Simulation summary

## FrLiMgSe2 (I-4m2)
r2SCAN+rVV10 results
highest pure quadrupole resonance frequency of magnesium: 1.11 MHz
V_zz at the Se nucleus: 5.98 ×10²¹ V/m²
selenium electric field gradient (EFG) asymmetry parameter: 0.74

## KMgAlF6 (Imma, No. 74)
r²SCAN results
hole effective mass along the b axis: 3.2 m₀
hole effective mass along the c axis: 12 m₀
hole mass along the a-axis: 27 m₀

## Rb4Au2BiSb (Amm2, No. 38)
r2SCAN+rVV10 results
bulk modulus K: 18 GPa

## Ra2UPuO6 (Fm-3m)
r2SCAN+U results
total magnetic moment per atom: 0.60 μ_B/atom

## Y6BiP2Te3 (C2/m)
r2SCAN+rVV10 results
formation energy from the elements: -1.66 eV atom⁻¹

## CaLa2Ta2N6 (I4/mmm, No. 139)
HSE06 results
calculated E_gap: 0.77 eV

## Li2Ti2NiPdGa2 (P-4m2, No. 115)
r2SCAN shifted to the HSE06 gap results
calculated absorption threshold measured from the band-gap energy: 0.56 eV
optical absorption edge at 10 μm⁻¹ (direct transitions only): 1.50 eV
α_dir(589 nm): 67 per μm
theoretical maximum power conversion efficiency of a 0.5 μm thick solar cell from direct absorption: 16.4 %

## Mg2Ni3Sn2 (R3m, No. 160)
r²SCAN results
unscreened free-carrier plasma energy ħω_p: 5.14 eV
smallest principal value of unscreened ħω_p: 4.55 eV
lowest plasmon energy: 14.83 eV
plasmonic FOM (−Re ε/Im ε) at 633 nm: 0.33
α_s (opaque sample): 41 %
visible light transmittance of a 10 nm film: 46 %

## CsRb2AlF6 (R-3m)
r²SCAN results
ΔE_hull: 39 meV/atom
cohesion energy: 4.49 eV atom⁻¹
mass density: 3.72 g cm⁻³

## Y2FePdC (P4/mmm, No. 123)
r²SCAN results
average partial charge on yttrium by Bader partitioning: 1.73 e
average partial charge on iron by Bader partitioning: 0.04 e
average partial charge on palladium by Bader partitioning: -1.62 e
average partial charge on carbon by Bader partitioning: -1.86 e

## RbGdMgTe3 (Cmcm)
r2SCAN+rVV10 shifted to the HSE06 gap results
refractive index along the a axis at 589 nm: 2.77
index of refraction along b at a wavelength of 589 nm: 2.53
index of refraction along c at a wavelength of 589 nm: 2.69

## Tl2TiTe3O12 (C2)
r²SCAN results
electron density-of-states effective mass: 0.65 m₀
conduction band effective density of states N_c at 300 K: 1.3e+19 per cm³
energy offset of the second conduction band from the first: 1.62 eV
hole eff. mass: 3.3 m₀
m_dh*: 9.0 m₀
effective density of states at the valence band edge at 300 K: 6.8e+20 per cm³